Crystal & Space group & Case & Method & Remark & Result \\
\hline
MnRh2Pb4 & No. 123 & - & GGA-PBEsol & not the ground state & cell volume per atom 21.1 Å3/atom \\
ordered In0.5Ga0.5Cl3 & No. 5 & - & HSE06+D3 & - & cell volume per atom 25.8 Å3/atom \\
NaTl2TaSe4 & No. 121 & - & PET-OMat-S (machine-learned potential) & - & Voigt–Reuss–Hill shear modulus 4.06 GPa; E_VRH 11.41 GPa; stiffness matrix element C11 39.41 GPa; stiffness matrix element C12 13.44 GPa; stiffness matrix element C13 9.90 GPa; stiffness matrix element C33 34.81 GPa \\
Mo4CrW5Co2 & C2/m & - & GGA-PBEsol & - & DOS within ~0.4 eV of EF 1.229 states/eV per atom; Voigt–Reuss–Hill shear modulus 91.02 GPa; E_VRH 246.3 GPa; Voigt-Reuss-Hill Poisson ratio ν_VRH 0.353; aggregate compressional wave velocity VP 5.376 km s⁻¹; polycrystalline transverse sound velocity 2.562 km s⁻¹ \\
CuBiO2 & No. 28 & - & r²SCAN & - & cell volume per atom 16.6 Å3/atom \\
Ti2MnPt2CoAl2 & No. 21 & P-4m2-ordered & GGA-PBEsol & - & a 5.960 Å; lattice constant b 5.985 Å; c 6.053 Å; density ρ 10.06 g/cm3; mean nearest-neighbor separation 2.592 Å \\
SrCuIn3 & No. 107 & - & HSEsol & - & B0 54 GPa \\
Y2ScGaO6 & No. 148 & - & LDA+U & doubtful & harmonic average of the effective mass of holes over crystal directions 1.477 m_e \\
Ca2Ni2O5 & P4/mmm & +1.2% biaxial strain in the (110) plane & PET-OMAD-S (machine-learned potential) & - & E_strained − E_unstrained 2.620 meV per atom; average in-plane stress (tensile positive) 3.134 GPa \\
ReRu3 & No. 194 & - & r²SCAN & - & B0 356 GPa \\
RuCuAl & No. 74 & uniaxially strained by +1% along [001] & GGA-PBEsol & - & cell volume per atom 12.9 Å3/atom \\
PdGe & No. 216 & - & PET-OMAD-S (machine-learned potential) & - & total-energy difference E − E_Pnma 586.9 meV per atom \\